DFT (r2SCAN) predicts that a Zn atom (neighbours O at 1.99, 2.01 and 2.01 Å; H at 1.65 Å; nearest metal Zn at 2.80 Å; 1.65 Å from the defect) at interstitial H (charge -1; as H on metal; nearest metals Zn at 1.7 Å, In at 2.0 Å, Ga at 2.4 Å, Zn at 3.0 Å and Ga at 3.1 Å) in InGaZnO4 (amorphous, quench rate = 3 K/ps) (remark: not checked against measurements; a learned potential made the glass; usually not the lowest form at this charge; without the cell's charged background, about 0.2 eV higher per unit of positive charge; with the core hole its sign may differ) has an initial-state Zn 1s binding-energy shift (relative to its element's mean in the defect-free film) of 0.12 eV and an initial-state Zn 1s binding-energy shift (relative to the same atom without the defect) of -0.16 eV.